Computed values

At the rMS-RPBEl level, Nb<sub>2</sub>CSi [Pmm2] shows a cell volume per atom of 14.5 A^3/atom.